Computed values

With hybrid DFT (HSE06), we obtain for rhombohedral AsF6In [R-3] an electronic dielectric constant of 2.47, a real part of the refractive index of 1.57, a birefringence δ of 0.014, a below-gap reflectance of 0.049 and a clamped-ion polarisability of 9.51 Å³ per formula unit.
Calculations on monoclinic praseodymium calcium oxyborate (Ca4PrO(BO3)3) [Cm] with DFT (r2SCAN) (remark: has imaginary modes) yield an electronic dielectric constant of 3.05, a real part of the refractive index of 1.75, a birefringence δ of 0.033, a below-gap reflectance of 0.074, a clamped-ion polarisability of 22.4 Å³ per formula unit and a highest polar longitudinal optical phonon frequency of 1357 cm-1.
Calculations on monoclinic K2O7P2Sr [P2_1/c] with DFT (r2SCAN) yield an electronic dielectric constant of 2.42, an ionic permittivity of 5.07, a real part of the refractive index of 1.55, a birefringence δ of 0.008, a below-gap reflectance of 0.047 and a clamped-ion polarisability of 14.2 Å³ per formula unit.
Calculations on monoclinic Al2F2K2O3 [C2/m] with hybrid DFT (HSE06) yield an electronic dielectric constant of 2.15, a real part of the refractive index of 1.47, a birefringence δ of 0.009, a below-gap reflectance of 0.036 and a clamped-ion polarisability of 9.25 Å³ per formula unit.
Calculations on cubic Ag3NbTe4 [P-43m] with hybrid DFT (HSE06) yield an electronic dielectric constant of 6.70, a real part of the refractive index of 2.59, a birefringence δ of 0.000, a below-gap reflectance of 0.196 and a clamped-ion polarisability of 39.8 Å³ per formula unit.
Calculations on CaWON2 [P1] with hybrid DFT (HSE06) yield an electronic dielectric constant of 7.82, a real part of the refractive index of 2.80, a birefringence δ of 0.260, a below-gap reflectance of 0.224 and a clamped-ion polarisability of 10.1 Å³ per formula unit.
When Ga2S3 (β, monoclinic, Cc) is measured, the size of the birefringence is 0.0239 (single crystal). When Ga2S3 (γ, F-43m) is measured, the electronic permittivity is 5.8 (298 K, infrared reflectivity). With hybrid DFT (HSE06), we obtain for orthorhombic gallium(III) sulfide (Ga2S3) [Imm2] an electronic dielectric constant of 5.25, a real part of the refractive index of 2.29, a birefringence δ of 0.051, a below-gap reflectance of 0.154 and a clamped-ion polarisability of 15.4 Å³ per formula unit.
Calculations on orthorhombic ClHoO3Te [Pnma] with hybrid DFT (HSE06) yield an electronic dielectric constant of 3.25, a real part of the refractive index of 1.80, a birefringence δ of 0.083, a below-gap reflectance of 0.082 and a clamped-ion polarisability of 11.8 Å³ per formula unit.
With hybrid DFT (HSE06), we obtain for double perovskite NiO6Sr2U an electronic dielectric constant of 4.16, a real part of the refractive index of 2.04, a birefringence δ of 0.015, a below-gap reflectance of 0.117 and a clamped-ion polarisability of 16.7 Å³ per formula unit.
Calculations on rhombohedral InSTeY [R3m] with hybrid DFT (HSE06) yield an electronic dielectric constant of 8.85, a real part of the refractive index of 2.97, a birefringence δ of 0.205, a below-gap reflectance of 0.247 and a clamped-ion polarisability of 20.5 Å³ per formula unit.
Calculations on rhombohedral cobalt hexafluorozirconate [R-3] with hybrid DFT (HSE06) yield an electronic dielectric constant of 2.15, a real part of the refractive index of 1.47, a birefringence δ of 0.005, a below-gap reflectance of 0.036 and a clamped-ion polarisability of 8.01 Å³ per formula unit.
With hybrid DFT (HSE06), we obtain for trigonal K2O8RbTbV2 [P-3m1] an electronic dielectric constant of 3.05, a real part of the refractive index of 1.75, a birefringence δ of 0.008, a below-gap reflectance of 0.074 and a clamped-ion polarisability of 22.7 Å³ per formula unit.